monoclinic Ba2Si3O8 (P21), +0.75% equibiaxial strain in (001) by r2SCAN+D3(BJ)-ATM → CBM effective mass 0.47 mₑ
cubic WCo7 (Fm-3m) by PET-OMat-S (machine-learned potential) → arithmetic mean of the Voigt and Reuss shear moduli 104.2 GPa, polycrystalline Young's modulus (Hill) 263.6 GPa, elastic constant C11 262.9 GPa, elastic constant C12 149.0 GPa, elastic constant C44 156.0 GPa, Poisson's ratio ν_H in the Hill approximation 0.265
HfCrRuAl (F-43m), +1.6% biaxial strain in the (111) plane by SevenNet-0 (machine-learned potential) → V/N 15 A^3/atom
rhombohedral TlIn4I5 (R-3m) by PBEsol0 (remark: without LO-TO splitting) → highest Γ-point phonon frequency 100 1/cm
trigonal Ti2Nb2CN (P3m1) by MS1 → V/N 13 A^3/atom
tetragonal V7Cu (I4/mmm) by DFT (PBEsol) → V/N 13 A^3/atom
MgAgHg2Te4 (Ama2) by vdW-DF-cx → average DOS within approximately ±0.4 eV of the Fermi level 0.467 states/eV per atom
LaIrSn2 (Cmcm) by r2SCAN meta-GGA → V/N 25 A^3/atom
monoclinic Cu3Ag3Sn2Bi2 (Pm) by r2SCAN meta-GGA → V/N 20 A^3/atom
triclinic Cu3AgHf2S4Se2 (P1) by r2SCAN meta-GGA → mass density 6.012 g/cm³, average nearest-neighbor distance 2.356 Å, a-axis lattice constant 6.624 Å, lattice constant b 6.656 Å, c 6.683 Å, average distance from the Hf site to its 4 nearest neighbors 2.465 Å
tetragonal CuO (P42/mmc) by DFT (PBEsol) → average DOS within approximately ±0.2 eV of the Fermi level 0.547 states/eV per atom, average v_F 3.053 10⁵ m/s
rhombohedral BiWN3 (R3c) by PET-OMat-S (machine-learned potential) → ΔE_f 0.1 eV per atom